Ga2ZnHf [P4/mmm, No. 123]; DFT-PBEsol (remark: without LO-TO splitting); highest Γ-point phonon frequency: 215 cm^-1
Zn2GeO4 [I-42d, No. 122], under an applied pressure of 9 GPa; DFT-PBEsol; lowest Γ-point phonon frequency excluding acoustic modes (imaginary reported as negative): 74.53 cm^-1; mean clamped-ion dielectric constant: 4.024; n_avg (long-wavelength limit, mean over directions): 2.006; ne − no: -0.024; vs lab value: Zn2GeO4 (hexagonal, R-3) at ambient pressure: refractive index = 1.802 (at 589 nm, along c)
InSc2Se [R-3m, No. 166]; DFT-r2SCAN; resistivity–mean free path product in the basal plane: 17.01 10⁻¹⁶ Ω m²; out-of-plane (c-axis) ρλ product: 17.87 10⁻¹⁶ Ω m²
MoBa3O6 [R-3, No. 148]; PBEsol+U; mean atomic volume: 18.0 Å3/atom
Cu4SnPbTe6 [Cm]; DFT-r2SCAN; cell parameter a: 7.513 Å; b: 13.14 Å; length of lattice vector c: 7.509 Å; ρ: 6.368 g/cm³; mean nearest-neighbor separation: 2.615 Å; lattice parameter β (conventional cell): 108.7 deg
CdMg2CaO4 [Cmmm, No. 65], ε_biax = -1.5% in the (001) plane; DFT-HSE06; calculated band gap: 3.88 eV
Be4Si3CN8 [C2, No. 5]; PET-MAD-S 1.6 (machine-learned potential); Debye temperature from elastic wave velocities: 1207 K
CuSbTe2 [Pnma, No. 62]; PET-OMAD-S (machine-learned potential); mean atomic volume: 28.2 Å3/atom
AlBAs2 [P-4m2, No. 115], ε_biax = +1% in the (001) plane; PET-OMAD-S+D3(BJ) (machine-learned potential); mean atomic volume: 17.8 Å3/atom
GaAlCu4S6 [Cm, No. 8], ε_biax = -1.2% in the (001) plane; DFT-HSE06; calculated band gap: 0.00 eV
BaIn2 [Imma], +1.5% biaxial strain in the (001) plane; DFT-r2SCAN (remark: without LO-TO splitting); highest Γ-point phonon frequency: 136 cm^-1
Pd2PtHf [P4/mmm, No. 123]; DFT-HSE06; mean atomic volume: 15.9 Å3/atom